With r2SCAN+rVV10, we obtain for a parallel bilayer of MgBr2 with its upper layer shifted 7/12 of the cell's long diagonal from AbC CaB stacking (labels start at the bottom plane, capital letters mark anions, AbC AbC stacking sits at 1/3) (remark: not checked against measurements) an energy relative to AbC AbC stacking of 6.99 meV per unit cell and an interlayer spacing between the facing atomic planes of 3.360 Å. With LDA, we obtain for monolayer SnSSe on monolayer SnS2, Se-Sn-S from the bottom, in the stacking halfway between AbC AbC and AbC BcA (stacking written from the bottom layer up, anion sites capitalized, lattice mismatch fully accommodated by strain) (remark: not checked against measurements) an energy relative to AbC AbC stacking of 31.68 meV per unit cell, an interlayer spacing between the facing atomic planes of 3.022 Å and an electrostatic potential step (vacuum above minus below) of -221.6 mV. With rev-vdW-DF2, we obtain for a bilayer of ZrSSe (Se-Zr-S from the bottom) on SnS2 midway between AbC AbC and AbC BcA stacking (sites lettered from the bottom, anions in capitals, strained to a common lattice) (remark: not checked against measurements; sensitive to the choice of valence shells) an energy relative to AbC AbC stacking of 27.64 meV per unit cell and an interlayer spacing between the facing atomic planes of 3.094 Å. Calculations on the ZrSe2/MgBr2 heterostructure (ZrSe2 bottom, MgBr2 top), layers parallel, midway between AbC AbC and AbC BcA stacking (stacking written from the bottom layer up, anion sites capitalized, lattice mismatch fully accommodated by strain) with rev-vdW-DF2 (remark: not checked against measurements; sensitive to the choice of valence shells) yield an energy relative to AbC AbC stacking of 18.40 meV per unit cell and an interlayer spacing between the facing atomic planes of 3.295 Å. With optB86b-vdW, we obtain for a parallel bilayer of CaI2 midway between AbC AbC and AbC BcA stacking (site order: bottom to top, uppercase = anion) (remark: not checked against measurements; sensitive to the choice of valence shells) an energy relative to AbC AbC stacking of 19.75 meV per unit cell and an interlayer spacing between the facing atomic planes of 3.566 Å. With r2SCAN+rVV10, we obtain for a bilayer of BiTeI (Te-Bi-I from the bottom) in AbC CaB stacking (site order: bottom to top, uppercase = anion) (remark: not checked against measurements) an energy relative to AbC AbC stacking of 89.45 meV per unit cell, an interlayer spacing between the facing atomic planes of 4.072 Å and an electrostatic potential step (vacuum above minus below) of -740.6 mV. Calculations on SnSSe (S-Sn-Se from the bottom) on SnSe2 at an upper-layer sliding of 5/12 of the long cell diagonal from AbC CaB stacking (sites lettered from the bottom, anions upper-case, strained to a shared lattice, AbC AbC at 1/3) with r2SCAN+rVV10 (remark: not checked against measurements) yield an energy relative to AbC AbC stacking of 12.27 meV per unit cell, an interlayer spacing between the facing atomic planes of 3.131 Å and an electrostatic potential step (vacuum above minus below) of 228.4 mV. With HSE06-D3(BJ) on r2SCAN+rVV10 geometries, we obtain for a bilayer of SnSSe (Se-Sn-S from the bottom) on SnSSe (S-Sn-Se from the bottom) midway between AbC AbC and AbC BcA stacking (site order: bottom to top, uppercase = anion) (remark: not checked against measurements; sensitive to the layer spacing, which this method didn't relax) an energy relative to AbC AbC stacking of 31.79 meV per unit cell.